Computed values

Compound	Space group	System	Method	Remark	Result
Mg4Te3S	Pm-3m	-	DFT (PBEsol)	-	electron effective mass 0.23 electron masses
monoclinic WVS4	C2/m, monoclinic	freestanding sheet, 1-layer slab	PBE+D3(BJ)	-	work function 5.84 eV
PbSnSe2	P4/nmm	-	DFT (PBE)	-	lattice constant a 4.327 Å; lattice constant c 12.31 Å; density 6.973 g/cm³; mean distance to the nearest neighbour 3.006 Å; shortest distance between two atoms 2.951 Å
hexagonal Y8Bi3SbS6	P-6m2, hexagonal	-	r2SCAN meta-GGA	doubtful: it includes the strain energy of another functional's geometry	energy of mixing from Y4Sb2S3 and Y4Bi2S3 in the P-6m2 structure 4.748 meV/atom
monoclinic CuGaBr4	P2/m, monoclinic	freestanding sheet, 2-layer stack	PBEsol+D3(BJ)	-	electron affinity 4.66 eV
HfNBr	Pmmn	sheet, 2 layers	r2SCAN+rVV10	-	cleavage energy 0.24 J/m²
tohdite (HAl5O8)	-	substitutional Zn on the Al site (site 2 of 3), substituted fraction x = 1/10	r2SCAN meta-GGA	-	lattice constant a 5.604 Å; lattice constant c 8.883 Å; mean distance from the doped site to its 6 nearest neighbours 2.050 Å; change in volume per atom 2.362 %
RhCu2Al2	R3m	-	r2SCAN meta-GGA	-	lattice constant a 2.749 Å; lattice constant c 30.61 Å
SrCa2F6	-	film, in (110) orientation,, ~10 Å slab cut parallel to {111} of the cubic parent structure, with Br occupying the outermost F sites	PBE0@PBE	-	calculated smallest direct gap 6.213 eV
monoclinic Ga4AlAs2PSb2	Cm, monoclinic	-	DFT (PBE)	-	mean distance from As to its 4 nearest neighbours 2.508 Å; mean distance from P to its 4 nearest neighbours 2.428 Å
monoclinic In4Al2PAs5	Cm, monoclinic	-	PW91	doubtful: it includes the strain energy of another functional's geometry	formation energy -0.33 eV per atom
trigonal ScVS2Se2	P3m1, trigonal	substitutional N on the S site (next to 3 V), substituted fraction x = 1/8	rev-vdW-DF2	-	density of states within about 0.4 eV of the Fermi level 0.468 states/eV per atom; spin polarisation near the Fermi level -2.59 %; net spin moment of the cell 1.64 μB; largest spin moment on one atom 0.446 μB